At the harmonic transition-state theory on RPBE//rev-vdW-DF2 level, the reaction Ru(chd)(CO)3* → Ru(cyclo[CH2CHCHCHCHCH])(CO)3* + H* on Ru/Si-terminated CsCl-type RuSi(110) (chd: 1,3-cyclohexadiene) (remark: the barrier may be too low, as DFT didn't follow the whole path) shows a log10 of the backward rate constant in s⁻¹ (300 °C, per site at unit coverages) of 9.3 and a log10 of the reaction probability per collision from the gas (300 °C) of -15.7. At the DD-r²SCAN level, the point defect V_N in β-Si3N4 (N site surrounded by 3 Si atoms averaging 1.73 Å away, m_tot(q = +1) = 0 μB, m_tot(q = 0) = 1 μB) shows a transition level above valence band (+1/0) of 3.37 eV and a transition level below conduction band (+1/0) of 3.59 eV. At the r²SCAN ΔSCF on r²SCAN+rVV10 geometries level, a C atom (in C2H5O; bonded to 2 H, O and C) of reacted MeCHO (turned into C2H5O (with H from the slab, on Ru)) on Ru(0001), with a full layer of H in fcc hollows (coverage 0.99 per nm²) (remark: other products may be lower) shows a core-level C 1s binding energy (from the Fermi level, calibrated to one measured line) of 286.06 eV. At the r²SCAN+rVV10 level, HF(ads) on clean Co(0001) (1.19 intact molecules per nm²) shows a net Bader charge on the adsorbate of -0.05 e, a work function change on adsorption of -0.03 eV and a magnitude of the adsorbate's Hirshfeld spin moment of 0.03 μB. According to r²SCAN+rVV10//rev-vdW-DF2, Sc(acac)2 adsorbed on Al/Sc-terminated Al3Sc(111) (acac: acetylacetonate) (remark: the same calculation in rev-vdW-DF2 missed its lab check) has a formation energy (against Sc(s), CH4(g), H2O(g) and H2(g)) of 5.33 eV. According to DFT (LDA), boron-doped GaN, rocksalt phase, doping level 4.17% of cation sites (unstressed, disorder represented by a single Ga46B2N48 quasirandom cell) (remark: the same calculation in r2SCAN+rVV10 missed its lab check) has an energy relative to the wurtzite phase of 874.3 meV per formula unit. According to r²SCAN+rVV10, COS on NH-terminated TiN(111), with 1 ML NH in the next-layer N sites (1.08 intact molecules per nm²) (remark: not checked against measurements; an idealized termination; at best metastable, as a reacted form is lower in r2SCAN+rVV10) has an adsorption energy (negative if bound) of -0.23 eV. According to rev-vdW-DF2//r²SCAN+rVV10, the reaction Hf* + PEt3(g) → Hf(PEt3)* at a top Hf atom (originally bonded to 6 F) on (100) HfF4 (cell area 1.52 nm²) (remark: not checked against measurements) has a reaction energy of the ligand's uptake of -1.72 eV. According to PBEsol + Boltzmann transport with a constant mean free path, MgPd5P in P4/mmm, no. 123 (geometry optimized at the r²SCAN level) (remark: the same calculation in r2SCAN missed its lab check; the mean Hall coefficient's sign depends on the scattering that is assumed) has an ordinary weak-field Hall coefficient at 295 K (negative if electron-like) (field along a) of 5.47 ×10⁻¹⁰ m³/C, an ordinary weak-field Hall coefficient at 295 K (negative if electron-like) (field along c) of 2.28 ×10⁻¹⁰ m³/C and an ordinary weak-field Hall coefficient at 295 K (negative if electron-like) (averaged over directions) of 4.41 ×10⁻¹⁰ m³/C. At the optB88-vdW//r²SCAN+rVV10 level, an inhibitor layer of methanesulfonic acid (bound by MeSO3H + OH* → CH3SO3* + H2O) on methylated amorphous SiO2 (a model of SiOCH), with 2.8 Si-CH3 and 1.4 OH per nm² (1.45 nm² cell) (remark: r2SCAN+rVV10 missed its lab check on layers' densities and losses; another form might fill its gaps; one patch of a glass that a learned potential made; the slab may have a lower form) shows a reaction energy per added molecule (from 0 to 0.7 per nm²) of -0.32 eV and a reaction energy per added molecule (from 0.7 to 1.4 per nm²) of 0.80 eV. According to DFT (r2SCAN), Hg on Si's site in zinc-blende SiGe in F-43m (an ordered alloy, in its lowest form at each charge) (remark: the spin is unsure; not checked against measurements) has a transition level above valence band (0/-1) of 0.22 eV, a pressure coefficient of the transition level's height above the valence band (0/-1) of -1 meV/GPa and a pressure coefficient of the transition level's depth below the conduction band (0/-1) of -16 meV/GPa. According to ωB97M-V without VV10//ωB97X-D3(BJ), gaseous GeMe2(SiH3) (name: dimethyl(silyl)germanium) has a dipole moment of 0.97 D.